Calculated properties

Compound & Space group & Method & Result \\
\hline
CsI2 & C2/m & r2SCAN+rVV10 & number of 5p electrons per cesium atom in filled states 6.0; centroid of the occupied Cs 5p PDOS (E_VBM = 0) -7.52 eV; number of 5p electrons per iodine atom in filled states 5.4; centroid of the occupied I 5p PDOS (E_VBM = 0) -1.40 eV \\
CrBrF6 & P2_1 & r2SCAN+rVV10 & distance to the convex hull 20 meV atom⁻¹; cohesive energy 3.34 eV/atom; volumetric mass density 3.55 g/cm³ \\